Calculations on negative charge carriers (e⁻) in GaLi5S4 (#11) with HSE06 with spin–orbit coupling yield a Seebeck coefficient α for a doping density of 1e+18/cm³ at 600 K of -520 μV K⁻¹, a Seebeck coefficient α for a doping density of 1e+19/cm³ at 600 K of -325 μV K⁻¹, a Seebeck coefficient α for a doping density of 1e+20/cm³ at 600 K of -153 μV K⁻¹ and a Seebeck coefficient α for a doping density of 1e+21/cm³ at 600 K of -67 μV K⁻¹.

Calculations on p-type carriers in ScYO3 (#73) with HSE06 with spin–orbit coupling yield a Seebeck coefficient α for a doping density of 1e+18/cm³ at 600 K of 779 μV K⁻¹, a Seebeck coefficient α for a doping density of 1e+19/cm³ at 600 K of 581 μV K⁻¹, a Seebeck coefficient α for a doping density of 1e+20/cm³ at 600 K of 382 μV K⁻¹ and a Seebeck coefficient α for a doping density of 1e+21/cm³ at 600 K of 188 μV K⁻¹.

With r2SCAN with spin–orbit coupling, we obtain for negative charge carriers (e⁻) in In2AuAgO4 (#187) (remark: The undoped crystal's own electrons and holes change the coefficient by 10 μV/K or more up to 10²⁰ per cm³ at 300 K, up to 10²⁰ at 600 K and up to 10²⁰ at 900 K, and the second set's often at heavier doping and lower temperature too. Those values, of which some even have their sign reversed, hang on the overlap, and on giving electrons and holes the same relaxation time. r2SCAN can close a real gap. HSE06 gives these bands a gap of 0.59 eV) a Seebeck coefficient α for a doping density of 1e+18/cm³ at 600 K of 35 μV K⁻¹, a Seebeck coefficient α for a doping density of 1e+19/cm³ at 600 K of 30 μV K⁻¹ and a Seebeck coefficient α for a doping density of 1e+20/cm³ at 600 K of -18 μV K⁻¹.

Calculations on negative charge carriers (e⁻) in rock-salt ScAs (#225) with r2SCAN with spin–orbit coupling (remark: The undoped crystal's own electrons and holes change the coefficient by 10 μV/K or more up to 10²¹ per cm³ at 300 K, up to 10²¹ at 600 K and up to 10²¹ at 900 K, and the second set's often at heavier doping and lower temperature too. Those values hang on the overlap, and on giving electrons and holes the same relaxation time. r2SCAN can close a real gap. HSE06 gives these bands no gap) yield a Seebeck coefficient α for a doping density of 1e+18/cm³ at 600 K of -10 μV K⁻¹, a Seebeck coefficient α for a doping density of 1e+19/cm³ at 600 K of -10 μV K⁻¹, a Seebeck coefficient α for a doping density of 1e+20/cm³ at 600 K of -10 μV K⁻¹ and a Seebeck coefficient α for a doping density of 1e+21/cm³ at 600 K of -15 μV K⁻¹.

With HSE06 with spin–orbit coupling, we obtain for holes in NaYGeO4 (Pnma) a Seebeck coefficient α for a doping density of 1e+18/cm³ at 600 K of 761 μV K⁻¹, a Seebeck coefficient α for a doping density of 1e+19/cm³ at 600 K of 562 μV K⁻¹, a Seebeck coefficient α for a doping density of 1e+20/cm³ at 600 K of 364 μV K⁻¹ and a Seebeck coefficient α for a doping density of 1e+21/cm³ at 600 K of 169 μV K⁻¹.

With r2SCAN with spin–orbit coupling, we obtain for negative charge carriers (e⁻) in V2Ba3S8 (#166) (remark: The undoped crystal's own electrons and holes change the coefficient by 10 μV/K or more up to 10¹⁸ per cm³ at 900 K, and the second set's often at heavier doping and lower temperature too. Those values hang on the gap, and on giving electrons and holes the same relaxation time. r2SCAN usually makes a gap too narrow. HSE06 gives these bands a gap of 2.12 eV) a Seebeck coefficient α for a doping density of 1e+18/cm³ at 600 K of -743 μV K⁻¹, a Seebeck coefficient α for a doping density of 1e+19/cm³ at 600 K of -545 μV K⁻¹, a Seebeck coefficient α for a doping density of 1e+20/cm³ at 600 K of -346 μV K⁻¹ and a Seebeck coefficient α for a doping density of 1e+21/cm³ at 600 K of -146 μV K⁻¹.

With r2SCAN with spin–orbit coupling, we obtain for electrons in Ag3Co(CN)6 (P-31m) a Seebeck coefficient α for a doping density of 1e+18/cm³ at 600 K of -751 μV K⁻¹, a Seebeck coefficient α for a doping density of 1e+19/cm³ at 600 K of -552 μV K⁻¹, a Seebeck coefficient α for a doping density of 1e+20/cm³ at 600 K of -354 μV K⁻¹ and a Seebeck coefficient α for a doping density of 1e+21/cm³ at 600 K of -162 μV K⁻¹.

Calculations on electrons in α-MgCl2 (R-3m) with r2SCAN with spin–orbit coupling yield a Seebeck coefficient α for a doping density of 1e+18/cm³ at 600 K of -461 μV K⁻¹, a Seebeck coefficient α for a doping density of 1e+19/cm³ at 600 K of -267 μV K⁻¹ and a Seebeck coefficient α for a doping density of 1e+20/cm³ at 600 K of -102 μV K⁻¹.

With r2SCAN with spin–orbit coupling, we obtain for negative charge carriers (e⁻) in CrB-type SrSi (remark: The undoped crystal's own electrons and holes change the coefficient by 10 μV/K or more up to 10²¹ per cm³ at 300 K, up to 10²¹ at 600 K and up to 10²¹ at 900 K, and the second set's often at heavier doping and lower temperature too. Those values, of which some even have their sign reversed, hang on the overlap, and on giving electrons and holes the same relaxation time. r2SCAN can close a real gap) a Seebeck coefficient α for a doping density of 1e+18/cm³ at 600 K of -2 μV K⁻¹, a Seebeck coefficient α for a doping density of 1e+19/cm³ at 600 K of -2 μV K⁻¹, a Seebeck coefficient α for a doping density of 1e+20/cm³ at 600 K of -2 μV K⁻¹ and a Seebeck coefficient α for a doping density of 1e+21/cm³ at 600 K of -10 μV K⁻¹.

Calculations on electrons in NbOBr3 (P-421m) with r2SCAN with spin–orbit coupling (remark: The electrons are so heavy that they may hop rather than move in bands, which the calculation assumes) yield a Seebeck coefficient α for a doping density of 1e+18/cm³ at 600 K of -758 μV K⁻¹, a Seebeck coefficient α for a doping density of 1e+19/cm³ at 600 K of -560 μV K⁻¹, a Seebeck coefficient α for a doping density of 1e+20/cm³ at 600 K of -362 μV K⁻¹ and a Seebeck coefficient α for a doping density of 1e+21/cm³ at 600 K of -170 μV K⁻¹.

With r2SCAN with spin–orbit coupling, we obtain for electrons in Mg2TiIr5B2 (P4/mbm) (remark: The undoped crystal's own electrons and holes change the coefficient by 10 μV/K or more up to 10²¹ per cm³ at 300 K, up to 10²¹ at 600 K and up to 10²¹ at 900 K, and the second set's often at heavier doping and lower temperature too. Those values, of which some even have their sign reversed, hang on the overlap, and on giving electrons and holes the same relaxation time. r2SCAN can close a real gap) a Seebeck coefficient α for a doping density of 1e+18/cm³ at 600 K of 11 μV K⁻¹, a Seebeck coefficient α for a doping density of 1e+19/cm³ at 600 K of 11 μV K⁻¹, a Seebeck coefficient α for a doping density of 1e+20/cm³ at 600 K of 11 μV K⁻¹ and a Seebeck coefficient α for a doping density of 1e+21/cm³ at 600 K of 10 μV K⁻¹.

With HSE06 with spin–orbit coupling, we obtain for negative charge carriers (e⁻) in Sn2P2Se6 (#14) a Seebeck coefficient α for a doping density of 1e+18/cm³ at 600 K of -585 μV K⁻¹, a Seebeck coefficient α for a doping density of 1e+19/cm³ at 600 K of -387 μV K⁻¹, a Seebeck coefficient α for a doping density of 1e+20/cm³ at 600 K of -190 μV K⁻¹ and a Seebeck coefficient α for a doping density of 1e+21/cm³ at 600 K of -44 μV K⁻¹.